According to r2SCAN, orthorhombic Mg₃La₁₃ [Amm2, #38] has a La 5d electron count per atom (filled states) of 2.4, an occupied La 5d band center relative to the Fermi level of -0.92 eV, a La 4f electron count per atom (filled states) of 0.1 and an occupied La 4f band center relative to the Fermi level of -0.57 eV.

At the r2SCAN level, La2YCoIn [P4/mmm] shows a La 5d electron count per atom (filled states) of 2.3, an occupied La 5d band center relative to the Fermi level of -1.76 eV, a La 4f electron count per atom (filled states) of 0.2, an occupied La 4f band center relative to the Fermi level of -1.31 eV, an Y 4d electron count per atom (filled states) of 1.8 and an occupied Y 4d band center relative to the Fermi level of -1.42 eV.

According to r2SCAN+rVV10, RhIrBi6 [C2/m] has a Bi 6p electron count per atom (filled states) of 3.1 and an occupied Bi 6p band center relative to the Fermi level of -2.70 eV.

At the r2SCAN level, orthorhombic TcMg₂O₄ [Imm2, #44] shows a Tc 4d electron count per atom (filled states) of 4.8, an occupied Tc 4d band center relative to the valence band maximum of -3.69 eV, an O 2p electron count per atom (filled states) of 5.2 and an occupied O 2p band center relative to the valence band maximum of -3.88 eV.

According to r2SCAN, tetragonal Zn₄ScLa₃ [P4/mmm, #123] has a La 5d electron count per atom (filled states) of 2.7, an occupied La 5d band center relative to the Fermi level of -1.57 eV, a La 4f electron count per atom (filled states) of 0.2, an occupied La 4f band center relative to the Fermi level of -0.94 eV, a Sc 3d electron count per atom (filled states) of 2.0 and an occupied Sc 3d band center relative to the Fermi level of -1.41 eV.

According to r2SCAN+rVV10, monoclinic GdBa₂Cl₇ [P2₁/c, #14] has a Ba 5p electron count per atom (filled states) of 6.0, an occupied Ba 5p band center relative to the valence band maximum of -10.59 eV, a Gd 5d electron count per atom (filled states) of 1.6, a Gd 4f electron count per atom (filled states) of 7.1, an occupied Gd 4f band center relative to the valence band maximum of -3.29 eV and a Cl 3p electron count per atom (filled states) of 5.6.

At the r2SCAN level, UO2(H3PO2)(H2PO2)2 [P212121] shows a P 3p electron count per atom (filled states) of 1.9, an occupied P 3p band center relative to the valence band maximum of -5.01 eV, an O 2p electron count per atom (filled states) of 4.8 and an occupied O 2p band center relative to the valence band maximum of -2.51 eV.

According to r2SCAN, Eu3Au [Pnma] has a Eu 5d electron count per atom (filled states) of 1.5, an occupied Eu 5d band center relative to the Fermi level of -1.54 eV, a Eu 4f electron count per atom (filled states) of 6.9, an occupied Eu 4f band center relative to the Fermi level of -0.53 eV, an Au 5d electron count per atom (filled states) of 9.6 and an occupied Au 5d band center relative to the Fermi level of -4.93 eV.

According to r2SCAN+U, tetragonal CuSmCaO₃Cl [P4/nmm, #129] has a Sm 5d electron count per atom (filled states) of 1.3, an occupied Sm 5d band center relative to the valence band maximum of -2.62 eV, a Cu 3d electron count per atom (filled states) of 9.2, an occupied Cu 3d band center relative to the valence band maximum of -3.75 eV, an O 2p electron count per atom (filled states) of 5.1 and an occupied O 2p band center relative to the valence band maximum of -2.25 eV.

At the r2SCAN level, LaYAu2Si2 [P-3m1] shows an Au 5d electron count per atom (filled states) of 9.5, an occupied Au 5d band center relative to the Fermi level of -5.57 eV, a Si 3p electron count per atom (filled states) of 3.3 and an occupied Si 3p band center relative to the Fermi level of -2.75 eV.

At the r2SCAN+rVV10 level, triclinic C₅H₁₅NO₆P₂ [P1̄, #2] shows a C 2p electron count per atom (filled states) of 3.2, an occupied C 2p band center relative to the valence band maximum of -3.63 eV, a H 1s electron count per atom (filled states) of 0.6, an occupied H 1s band center relative to the valence band maximum of -4.75 eV, a P 3p electron count per atom (filled states) of 1.3 and an occupied P 3p band center relative to the valence band maximum of -4.88 eV.

At the r2SCAN level, rhombohedral KBe₂BO₃F₂ [R3̄c, #167] shows a K 3p electron count per atom (filled states) of 6.0, an occupied K 3p band center relative to the valence band maximum of -9.97 eV, a B 2p electron count per atom (filled states) of 1.1, an occupied B 2p band center relative to the valence band maximum of -4.02 eV, an O 2p electron count per atom (filled states) of 5.0 and an occupied O 2p band center relative to the valence band maximum of -2.64 eV.

At the r2SCAN level, orthorhombic CuSc₂Sb [Amm2, #38] shows a Sc 3d electron count per atom (filled states) of 1.9, an occupied Sc 3d band center relative to the Fermi level of -1.77 eV, a Cu 3d electron count per atom (filled states) of 9.7, an occupied Cu 3d band center relative to the Fermi level of -3.32 eV, a Sb 5s electron count per atom (filled states) of 1.6 and an occupied Sb 5s band center relative to the Fermi level of -10.33 eV.

At the r2SCAN+rVV10 level, Li2ThCl8 [C2/m] shows a Th 6d electron count per atom (filled states) of 2.0, a Th 5f electron count per atom (filled states) of 0.6, an occupied Th 5f band center relative to the valence band maximum of -0.87 eV, a Cl 3p electron count per atom (filled states) of 5.3 and an occupied Cl 3p band center relative to the valence band maximum of -1.36 eV.

According to r2SCAN, Ca2Pd4AgSb3 [P-4m2] has a Sb 5p electron count per atom (filled states) of 3.8 and an occupied Sb 5p band center relative to the Fermi level of -3.33 eV.

At the r2SCAN level, rhombohedral NdOF [R3̄m, #166] shows a Nd 5d electron count per atom (filled states) of 1.1, an occupied Nd 5d band center relative to the valence band maximum of -2.33 eV, an O 2p electron count per atom (filled states) of 4.9, an occupied O 2p band center relative to the valence band maximum of -1.06 eV, a F 2p electron count per atom (filled states) of 5.6 and an occupied F 2p band center relative to the valence band maximum of -3.84 eV.

According to r2SCAN, CaWB4 [P6/mmm] has a W 5d electron count per atom (filled states) of 4.7, an occupied W 5d band center relative to the Fermi level of -4.68 eV, a B 2p electron count per atom (filled states) of 2.6 and an occupied B 2p band center relative to the Fermi level of -5.23 eV.

At the r2SCAN level, Rb2KCdF5 [Immm] shows a Rb 4p electron count per atom (filled states) of 6.0, an occupied Rb 4p band center relative to the valence band maximum of -8.11 eV, a K 3p electron count per atom (filled states) of 6.0, an occupied K 3p band center relative to the valence band maximum of -11.46 eV, a Cd 4d electron count per atom (filled states) of 9.9 and an occupied Cd 4d band center relative to the valence band maximum of -4.97 eV.

At the r2SCAN+rVV10 level, triclinic C₂₀H₁₄Cl₆Hg₃N₄ [P1̄, #2] shows a Hg 5d electron count per atom (filled states) of 9.9, an occupied Hg 5d band center relative to the valence band maximum of -5.47 eV, a C 2p electron count per atom (filled states) of 2.8, an occupied C 2p band center relative to the valence band maximum of -4.75 eV, a N 2p electron count per atom (filled states) of 3.4 and an occupied N 2p band center relative to the valence band maximum of -4.32 eV.

At the r2SCAN level, monoclinic InNi₂Ge [P2₁/m, #11] shows a Ge 4s electron count per atom (filled states) of 1.5, an occupied Ge 4s band center relative to the Fermi level of -8.97 eV, a Ge 4p electron count per atom (filled states) of 2.9 and an occupied Ge 4p band center relative to the Fermi level of -3.88 eV.

According to r2SCAN+rVV10, tetragonal In₂IrLaTe [P4/mmm, #123] has a La 5d electron count per atom (filled states) of 2.0, an occupied La 5d band center relative to the Fermi level of -3.10 eV, a La 4f electron count per atom (filled states) of 0.3, an occupied La 4f band center relative to the Fermi level of -1.96 eV, an Ir 5d electron count per atom (filled states) of 8.0 and an occupied Ir 5d band center relative to the Fermi level of -2.91 eV.

At the r2SCAN+U level, GaCrO3 [C2/c] shows an O 2p electron count per atom (filled states) of 5.0 and an occupied O 2p band center relative to the valence band maximum of -3.54 eV.

At the r2SCAN level, cubic AlInLaCa [F4̄3m, #216] shows an In 5p electron count per atom (filled states) of 2.3, an occupied In 5p band center relative to the Fermi level of -1.63 eV, an Al 3p electron count per atom (filled states) of 2.3 and an occupied Al 3p band center relative to the Fermi level of -1.50 eV.

At the r2SCAN+rVV10 level, monoclinic BiXeF₇ [P2₁/c, #14] shows a Bi 6s electron count per atom (filled states) of 0.9, an occupied Bi 6s band center relative to the valence band maximum of -8.35 eV, a Bi 6p electron count per atom (filled states) of 0.8, an occupied Bi 6p band center relative to the valence band maximum of -3.69 eV, a Xe 5p electron count per atom (filled states) of 4.6 and an occupied Xe 5p band center relative to the valence band maximum of -1.74 eV.

At the r2SCAN+rVV10 level, rhombohedral ZrEr₃K₃S₈ [R3̄m, #166] shows a K 3p electron count per atom (filled states) of 6.0, an occupied K 3p band center relative to the valence band maximum of -12.83 eV, an Er 5d electron count per atom (filled states) of 1.8, a Zr 4d electron count per atom (filled states) of 2.5, a S 3p electron count per atom (filled states) of 4.9 and an occupied S 3p band center relative to the valence band maximum of -1.69 eV.

According to r2SCAN, tetragonal Sn₂Ag₆Ba [P4/mmm, #123] has a Ba 5p electron count per atom (filled states) of 6.0, an occupied Ba 5p band center relative to the Fermi level of -13.80 eV, an Ag 4d electron count per atom (filled states) of 9.9, an occupied Ag 4d band center relative to the Fermi level of -4.81 eV, a Sn 5s electron count per atom (filled states) of 1.6 and an occupied Sn 5s band center relative to the Fermi level of -7.47 eV.

At the r2SCAN+U level, monoclinic VPuSr₂O₆ [P2₁/c, #14] shows a Pu 6d electron count per atom (filled states) of 1.5, an occupied Pu 6d band center relative to the valence band maximum of -4.04 eV, a Pu 5f electron count per atom (filled states) of 4.9, an occupied Pu 5f band center relative to the valence band maximum of -1.56 eV, a V 3d electron count per atom (filled states) of 2.9 and an occupied V 3d band center relative to the valence band maximum of -3.46 eV.

At the r2SCAN level, tetragonal Al₄GaNi [I4₁/amd, #141] shows a Ni 3d electron count per atom (filled states) of 8.9, an occupied Ni 3d band center relative to the Fermi level of -2.70 eV, a Ga 4s electron count per atom (filled states) of 1.0, an occupied Ga 4s band center relative to the Fermi level of -7.34 eV, a Ga 4p electron count per atom (filled states) of 2.6 and an occupied Ga 4p band center relative to the Fermi level of -3.71 eV.

At the r2SCAN level, monoclinic SnInAgMg [Cm, #8] shows a Sn 5s electron count per atom (filled states) of 1.5, an occupied Sn 5s band center relative to the Fermi level of -7.57 eV, a Sn 5p electron count per atom (filled states) of 3.3 and an occupied Sn 5p band center relative to the Fermi level of -3.05 eV.

According to r2SCAN, orthorhombic Cu₂O [Imma, #74] has a Cu 3d electron count per atom (filled states) of 9.6, an occupied Cu 3d band center relative to the Fermi level of -2.07 eV, an O 2p electron count per atom (filled states) of 5.2 and an occupied O 2p band center relative to the Fermi level of -5.61 eV.

At the r2SCAN+U level, trigonal IrCoBaO₆ [P312, #149] shows an O 2p electron count per atom (filled states) of 4.9 and an occupied O 2p band center relative to the valence band maximum of -3.57 eV.

At the r2SCAN level, Nb2V4Ga3C3 [C2/c] shows a Nb 4d electron count per atom (filled states) of 4.1, an occupied Nb 4d band center relative to the Fermi level of -3.36 eV, a V 3d electron count per atom (filled states) of 3.9, an occupied V 3d band center relative to the Fermi level of -2.64 eV, a Ga 4s electron count per atom (filled states) of 1.1 and an occupied Ga 4s band center relative to the Fermi level of -6.87 eV.